{"compound": "tungsten semicarbide", "space_group": "P-31m", "system": "vacancy-mediated migration of Cd, substitutional on the W site, paired with V_W", "method": "r2SCAN", "remark": "not checked against measurements; activation energies built on it missed their lab check", "migration barrier (within the (001) plane) [eV]": 3.36, "upper bound on the migration barrier (in all three dimensions) [eV]": 3.61, "top of the highest hop in which the guest moves (above the lowest guest-vacancy pair) [eV]": 3.36}
{"compound": "cobalt", "space_group": "Fm-3m", "system": "[010]-oriented step edge on the (100) face, no reconstruction, monolayer-high, from the (501) vicinal surface with 8.7 Å wide terraces", "method": "PBEsol", "lowering of the step energy by relaxation (per period) [meV]": 59, "number of missing neighbours per period (within 2.94 Å, beyond the terraces')": 2, "step period [Å]": 3.46, "step height [Å]": 1.73}
{"compound": "intermediate in the aqueous cleavage of the Si-Si bond of SiH(SiH3)2-SiH3 (a cluster model of silicon) by HF2⁻", "system": "4 further explicit waters, etchant at 1 mol/L, associative path; at this point: adduct", "method": "B3LYP-D4/C-PCM", "Si-Si distance (bond to the leaving group) [Å]": 2.342, "Si-F distance (new bond) [Å]": 1.940, "angle between the new bond and the bond to the leaving group [degrees]": 91}
{"compound": "Si0.5Ge0.5(100), with OH on each dimer's Si and H on its Ge, on alternate sides of the row", "system": "Zr atom (in C11H24N3Zr; bonded to 3 N and 5 C, and to O of the surface) of reacted ZrCp(NMe2)3 (turned into C11H24N3Zr (with H from the slab, on O)), coverage 0.82 per nm²", "method": "r2SCAN+rVV10", "remark": "one random arrangement of the alloy; other products may be lower", "shortest bond length Zr-N [Å]": 2.09, "longest bond length Zr-N [Å]": 2.43, "shortest bond length Zr-C [Å]": 2.53, "longest bond length Zr-C [Å]": 2.59, "bond length Zr-O (to the surface) [Å]": 2.08, "height above the adsorbate-free surface's top heavy atom [Å]": 2.1}